formula & space group & case & theory & result \\
\hline
SnZr6Mg & P-6m2, no. 187 & dilute-limit Sb incorporation & r2SCAN & heat of solution of Sb -2.07 eV; heat of solution of Sb at saturation 0.24 eV; change of volume by one atom of Sb -1.1 Å³ \\
Nb3TaC4 & Cmmm, no. 65 & dilute-limit Sb incorporation & r2SCAN & heat of solution of Sb 4.78 eV; heat of solution of Sb at saturation 4.78 eV; change of volume by one atom of Sb 5.0 Å³ \\
Hf2N & P42/mnm, no. 136 & dilute-limit Sb incorporation & r2SCAN & heat of solution of Sb 3.56 eV; heat of solution of Sb at saturation 4.95 eV; change of volume by one atom of Sb 3.4 Å³ \\
MoSi & P4/nmm, no. 129 & dilute-limit Sb incorporation & r2SCAN & heat of solution of Sb 1.43 eV; heat of solution of Sb at saturation 1.43 eV; change of volume by one atom of Sb 9.0 Å³ \\
Nb5Si3 & I4/mcm, no. 140 & dilute-limit Sb incorporation & r2SCAN & heat of solution of Sb -0.88 eV; heat of solution of Sb at saturation 0.14 eV; change of volume by one atom of Sb 8.1 Å³ \\
Ti5Al2N3 & R-3m, no. 166 & dilute-limit Sb incorporation & r2SCAN & heat of solution of Sb -0.60 eV; heat of solution of Sb at saturation 0.05 eV; change of volume by one atom of Sb 1.8 Å³ \\
β-Nb2C & P-31m, no. 162 & dilute-limit Sb incorporation & r2SCAN & heat of solution of Sb 3.45 eV; heat of solution of Sb at saturation 4.26 eV; change of volume by one atom of Sb 3.0 Å³ \\
PdNiSi2 & P21/m, no. 11 & dilute-limit Sb incorporation & r2SCAN & heat of solution of Sb 0.95 eV; heat of solution of Sb at saturation 0.98 eV; change of volume by one atom of Sb 11.0 Å³ \\
Ti2Ge3Si & Pmma, no. 51 & dilute-limit Sb incorporation & r2SCAN & heat of solution of Sb 1.04 eV; heat of solution of Sb at saturation 1.04 eV; change of volume by one atom of Sb 12.2 Å³; excess of the heat at saturation over that from the element 0.00 eV \\
Co13Ga3 & Amm2 & dilute Sb solute & r2SCAN & heat of solution of Sb 1.00 eV; heat of solution of Sb at saturation 1.19 eV; change of volume by one atom of Sb 7.4 Å³ \\
Zr3HfC4 & Pm-3m, no. 221 & dilute-limit Sb incorporation & PBEsol & heat of solution of Sb 4.14 eV; heat of solution of Sb at saturation 4.52 eV; change of volume by one atom of Sb 21.4 Å³ \\